Simulation summary

Fe₂Co₄InAl (No. 166), +3.6% biaxial strain in the (0001) plane, other dimensions held by GGA-PBEsol => magnetization M 1.26 Bohr magnetons per atom
GaAlSb2 (R3m), +3.38% shear strain between [1-100] and [11-20] by CHGNet 0.3.0+D3(BJ) (machine-learned potential) => strain energy 0.531 meV/atom, shear stress 0.168 GPa
NbCl2I2 (Immm) by r²SCAN+D3(BJ) => V/N 30.2 Å^3/atom
YTaSe₄ (No. 36), at 1.5 GPa by GGA-PBE => V/N 24.8 Å^3/atom
TiMoRe2 (Fm-3m), -1% biaxial strain in the (110) plane by GGA-PBEsol => V/N 14.6 Å^3/atom
Li₂TiWO₆ (No. 146), -2.25% uniaxial strain along [0001], other dimensions held by PET-OMAD-S (machine-learned potential) => strain energy 3.883 meV/atom, uniaxial stress σ (positive in tension) -5.644 GPa
Al2NP (R3m) by LDA => V/N 14.6 Å^3/atom
Ga₂Al₂P₃As (No. 38), +1.2% uniaxial strain along [010] by GFN1-xTB (tight binding) => V/N 22.2 Å^3/atom